[DFT (PBE)] MgSn2O3 in P21/m, Sb substituting for Mg, 1 in 4: energy of substitution = 3.51 eV
[PET-OMat-S+D3(BJ) (machine-learned potential)] monoclinic CdCl2 in C2/m, substitutional Zn impurity at the Cd site (ZnCd), 1 in 12: energy of substitution = 0.11 eV
[r2SCAN+D3(BJ)] monoclinic In2Al2AsSb3 in Pm, substitutional P impurity at the As site (PAs) (site 1 of 2), 1 in 4: energy of substitution = 0.04 eV
[DFT (PBEsol)] rhombohedral InGaZnO4 in R3m, substitutional Ge impurity at the Ga site (GeGa), 1 in 4: energy of substitution = 1.54 eV